{"formula": "Pt5RuGe2Si", "sg": "Amm2, no. 38", "xc": "PBEsol", "density of states within about 0.2 eV of the Fermi level [states/eV per atom]": 0.448, "shear modulus (Hill average) [GPa]": 50.78, "Young's modulus (Hill average) [GPa]": 141.2, "Poisson's ratio (Hill average)": 0.391, "longitudinal speed of sound in a polycrystal [km/s]": 4.272, "transverse speed of sound in a polycrystal [km/s]": 1.811}
{"formula": "NbVAl6", "sg": "P4/mmm, no. 123", "xc": "r2SCAN-L", "density of states within about 0.2 eV of the Fermi level [states/eV per atom]": 0.187}
{"formula": "W4RhAl5", "sg": "P4/m, no. 83", "case": "same cell size and shape as Ru4RhAl5", "xc": "SG4", "density of states within about 0.2 eV of the Fermi level [states/eV per atom]": 0.575}
{"formula": "TaWZr2C4", "sg": "P2/m, no. 10", "case": "same cell size and shape as TaWV2C4", "xc": "r²SCAN", "density of states within about 0.2 eV of the Fermi level [states/eV per atom]": 0.260}
{"formula": "TiZrW2Si2", "sg": "I4mm", "xc": "N12", "density of states within about 0.2 eV of the Fermi level [states/eV per atom]": 0.541}
{"formula": "Nb4GePN2", "sg": "P-6m2, no. 187", "xc": "HISS", "density of states within about 0.2 eV of the Fermi level [states/eV per atom]": 0.388}
{"formula": "tin sesquiselenide (Sn2Se3)", "sg": "R-3m, no. 166", "xc": "rVV10", "density of states within about 0.2 eV of the Fermi level [states/eV per atom]": 0.477, "shear modulus (Hill average) [GPa]": 8.71, "Young's modulus (Hill average) [GPa]": 24.36, "elastic constant C11 [GPa]": 71.15, "elastic constant C12 [GPa]": 32.94, "elastic constant C13 [GPa]": 28.77}
{"formula": "TaCu3", "sg": "Fm-3m, no. 225", "xc": "HSE06", "density of states within about 0.2 eV of the Fermi level [states/eV per atom]": 0.254, "mean Fermi velocity [10⁵ m/s]": 6.070}
{"formula": "MoRu2Ni", "sg": "P4/mmm, no. 123", "xc": "LDA", "density of states within about 0.2 eV of the Fermi level [states/eV per atom]": 0.685, "mean Fermi velocity [10⁵ m/s]": 4.570}
{"formula": "LaIrZn", "sg": "P-6m2, no. 187", "case": "+2.4% strain along [1-100], no Poisson relaxation", "xc": "r2SCAN+SOC", "density of states within about 0.2 eV of the Fermi level [states/eV per atom]": 0.491, "mean Fermi velocity [10⁵ m/s]": 3.930, "energy relative to the unstrained cell [meV/atom]": 5.108, "uniaxial stress, positive in tension [GPa]": 2.943}
{"formula": "Ti2RuSi2", "sg": "Immm, no. 71", "case": "+1.6% biaxial strain in (001), no Poisson relaxation", "xc": "r2SCAN+SOC", "density of states within about 0.2 eV of the Fermi level [states/eV per atom]": 0.666, "energy relative to the unstrained cell [meV/atom]": 11.51, "mean in-plane stress, positive in tension [GPa]": 7.530}
{"formula": "Co4PtAl5", "sg": "P4/mmm, no. 123", "xc": "WC", "density of states within about 0.2 eV of the Fermi level [states/eV per atom]": 0.350}
{"formula": "HfAlC2", "sg": "P4/mmm, no. 123", "case": "+2.4% strain along [001], no Poisson relaxation", "xc": "MS0", "density of states within about 0.2 eV of the Fermi level [states/eV per atom]": 0.574, "mean Fermi velocity [10⁵ m/s]": 4.574, "energy relative to the unstrained cell [meV/atom]": 5.820, "uniaxial stress, positive in tension [GPa]": 7.107}
{"formula": "PdIn", "sg": "P63/mmc", "xc": "PBEsol", "density of states within about 0.2 eV of the Fermi level [states/eV per atom]": 0.366, "mean Fermi velocity [10⁵ m/s]": 8.664, "Drude plasma energy (mean over directions) [eV]": 7.071, "Drude plasma energy (in the basal plane) [eV]": 7.845, "Drude plasma energy (along c) [eV]": 5.186, "resistivity times mean free path, ρλ (mean over directions) [10⁻¹⁶ Ω m²]": 10.60}
{"formula": "TiCuZnAl", "sg": "Pmmm, no. 47", "case": "same cell size and shape as TiAuZnAl", "xc": "BLYP", "density of states within about 0.2 eV of the Fermi level [states/eV per atom]": 0.893, "mean Fermi velocity [10⁵ m/s]": 3.091}
{"formula": "WRh4", "sg": "I4/mmm, no. 139", "xc": "LDA", "density of states within about 0.2 eV of the Fermi level [states/eV per atom]": 1.013}
{"formula": "ScTiAu2", "sg": "P4/mmm, no. 123", "xc": "LDA", "density of states within about 0.2 eV of the Fermi level [states/eV per atom]": 1.253, "mean Fermi velocity [10⁵ m/s]": 2.922, "spin polarisation near the Fermi level [%]": 22.44, "largest spin moment on one atom [μB]": 0.448}
{"formula": "HgSnSTe", "sg": "C2/m", "case": "on the lattice of PbSnSTe", "xc": "HSE06", "density of states within about 0.2 eV of the Fermi level [states/eV per atom]": 0.365}
{"formula": "Hf2AlC", "sg": "R3m", "xc": "OFR2", "density of states within about 0.2 eV of the Fermi level [states/eV per atom]": 0.292, "mean Fermi velocity [10⁵ m/s]": 5.358}
{"formula": "Ga5N2Sb3", "sg": "R3m", "xc": "r2SCAN+D3(BJ)", "density of states within about 0.2 eV of the Fermi level [states/eV per atom]": 0.160}
{"formula": "CaPtGa6", "sg": "P4/mmm, no. 123", "xc": "PBEsol", "density of states within about 0.2 eV of the Fermi level [states/eV per atom]": 0.296, "shear modulus (Hill average) [GPa]": 29.94, "Young's modulus (Hill average) [GPa]": 79.58, "elastic constant C11 [GPa]": 117.8, "elastic constant C12 [GPa]": 38.97, "elastic constant C13 [GPa]": 67.56}
{"formula": "Pt5Cu", "sg": "Cmmm", "xc": "HISS+SOC", "density of states within about 0.2 eV of the Fermi level [states/eV per atom]": 0.552}
{"formula": "Ru3IrNi2", "sg": "P3m1", "xc": "vdW-DF", "density of states within about 0.2 eV of the Fermi level [states/eV per atom]": 1.441}
{"formula": "GeSi8C", "sg": "R3m, no. 160", "case": "at a pressure of 16 GPa", "xc": "revTPSS", "density of states within about 0.2 eV of the Fermi level [states/eV per atom]": 0.102}